Computed values

formula, symmetry, case, theory, remark, result
Ba3Ga4O9, "P-1, triclinic", holes, HSE06 with spin–orbit coupling, "The holes are so heavy that they may hop rather than move in bands, which the calculation assumes", maximum S²σ/τ at 300 K 4.6 ×10¹⁰ W/(m K² s); maximum S²σ/τ at 600 K 5.8 ×10¹⁰ W/(m K² s); maximum S²σ/τ at 900 K 6.2 ×10¹⁰ W/(m K² s)
HgO (mercury oxide), "P3221, trigonal", -, r²SCAN+rVV10, -, Vzz at the Hg nucleus -57.8 ×10²¹ V/m²; ηQ(Hg) 0.16; Hg NQCC (absolute value) 541 MHz; frequency of the uppermost Hg NQR line 272 MHz
Ba2Y2O5, C2/m, "Y on Ba's site, in the growth that favours it most", r²SCAN with HSE06 band edges, further charges may be stable, defect formation energy at mid-gap -0.58 eV
CsLiSO4 (caesium lithium sulphate), "Pnma, orthorhombic", holes, r²SCAN with spin–orbit coupling, -, maximum S²σ/τ at 900 K 14 ×10¹⁰ W/(m K² s)